Calculated properties

At the HSE06 level, Sn substituting for Bi in Cs2LiBi in Cmcm (1 in 8) shows a substitution energy of 1.60 eV.
According to PET-OMat-S (machine-learned potential), Mo2CoNi2Si4 in Imm2 has an elastic Debye temperature of 389.8 K.
According to PBEsol, Cs2InBr3Cl2 in Cm has a shear modulus (Hill average) of 3.29 GPa, a Young's modulus (Hill average) of 8.85 GPa, a highest zone-centre vibration of the computed cell of 301.1 cm⁻¹, an energy of mixing from Cs2InCl5 and Cs2InBr5 in the I4mm structure of 2.620 meV/atom, a Poisson's ratio (Hill average) of 0.344 and a longitudinal speed of sound in a polycrystal of 1.920 km/s.
At the r2SCAN level, the UOS(1 0 0) surface in P4/nmm, No. 129 (5.6 Å thick film) (remark: doubtful: the cell isn't fully relaxed) shows a surface energy of 0.97 J/m2.